Calculated properties

According to r2SCAN, the C-decorated Σ3(110) twist GB in bcc-W (at interstitial sites, 1.17 atoms nm⁻² of solute) has a shortest C-W contact of 2.04 Å, a Bader charge of the C solute of -1.72 e and a solute-induced expansion normal to the boundary (relative to the clean boundary) of 0.05 Å.